crystal; system; method; remark; result
HfF4(100); ligand transfer F* + CCl4 → Cl* + CFCl3, which hands Cl to a top Hf atom (originally bonded to 6 F), 1.52 nm² cell; HSE06-D3(BJ)//r²SCAN+rVV10; not checked against measurements; "ΔE_ads before reaction (negative if bound) -0.39 eV; reaction energy ΔE = E(separated products) − E(separated reactants) -0.03 eV; reaction energy to the adsorbed products, referenced to the separated reactants, excluding desorption -0.05 eV; desorption energy of the gaseous reaction product 0.02 eV"
half-SH, half-H terminated Ge(100)-(2×1) surface (one of each per dimer, every SH on the same side of the row); etch step (*Ge)2(*GeH)Ge(SH) + HF(g) → (*Ge)2GeF(SH) + *GeH2 (HF breaking the Ge-Ge dimer bond), at a site where one Ge atom starts bonded to S at 2.26, Ge at 2.45, Ge at 2.46, Ge at 2.50 Å, 1.28 nm² cell; HSE06-D3(BJ)//r²SCAN+rVV10 with a ωB97M-V cluster correction; not checked against measurements; "ΔE_ads before reaction (negative if bound) -0.41 eV; energy change from the separated reactants to the product -0.43 eV"